Within LAK on r2SCAN geometries, a Zn atom (bonded to 4 O at 1.90 to 2.04 Å) in amorphous InGaZnO4 (cooled at 270 K/ps) (defect-free, quenched sample 6) (remark: such values missed their lab check; a learned potential made the glass) is found to have a ⁶⁷Zn NMR quadrupolar coupling parameter C_Q of 18.8 MHz.